First-principles data

Compound; Symmetry; Case; Method; Result
ordered In0.75Ga0.25N; Pm, No. 6; +1.5% biaxial strain in the (001) plane, other dimensions held; PBE; "strain-induced change in total energy 5.800 meV/atom; mean in-plane stress σ∥ (positive = tensile) 4.201 GPa"
ordered Si0.375Ge0.625; Cm, No. 8; +1.5% biaxial strain in the (001) plane; PET-OMat-S (machine-learned potential); "strain-induced change in total energy 4.530 meV/atom; mean in-plane stress σ∥ (positive = tensile) 2.086 GPa"
SrCaVO4; I4mm, No. 107; +3% shear strain between [110] and [001]; CHGNet 0.3.0 (machine-learned potential); "strain-induced change in total energy 1.479 meV/atom; shear stress τ 1.259 GPa"
NaBa3BiO6; R-3c; -2% uniaxial strain along [1-100]; LDA; "strain-induced change in total energy 2.527 meV/atom; σ_uniaxial (tensile > 0) -2.305 GPa"